crystal, space group, system, functional, result
Sr2Ca4SeTe5, C2/m, "+2% uniaxial strain along [010], other dimensions held", HSE06 hybrid DFT, average nearest-neighbor distance ⟨d_NN⟩ 3.161 Å; shortest bond length from Te to its first coordination sphere 3.195 Å; maximum first-shell Te–neighbour separation r_max 3.323 Å
In2Ga3AlAs6, C222, "+3% biaxial strain in the (001) plane, other dimensions held", HSE06 hybrid DFT, average nearest-neighbor distance ⟨d_NN⟩ 2.543 Å; shortest bond length from Al to its first coordination sphere 2.513 Å; maximum first-shell Al–neighbour separation r_max 2.513 Å
RhLi7, Fm-3m, +2.25% shear strain between [001] and [110], r2SCAN meta-GGA, average nearest-neighbor distance ⟨d_NN⟩ 2.780 Å; shortest bond length from Li to its first coordination sphere 2.780 Å; maximum first-shell Li–neighbour separation r_max 2.825 Å
Al3Co8Mg4Si, Pm-3m, lattice parameters set to Mg4Rh8Al3Si values, r2SCAN meta-GGA, average nearest-neighbor distance ⟨d_NN⟩ 2.564 Å; mean distance d_avg of the 14 nearest atoms from the Co site 2.778 Å